Computed values

We ran r2SCAN+rVV10 on gaseous InF2Br and found that its energy of dimerization per dimer, negative for a bound dimer is -2.17 eV.
We ran HSE06-D3(BJ)//r2SCAN+rVV10 on gaseous AlF(C2H5)2 (remark: only r2SCAN+rVV10 has a lab check's verdict) and found that its energy of dimerization per dimer, negative for a bound dimer is -1.92 eV.